{"formula": "Ca2ZrMnO6", "sg": "Fm-3m", "xc": "r²SCAN", "remark": "not the ground state; without LO-TO splitting", "highest optical phonon frequency at Γ [1/cm]": 887}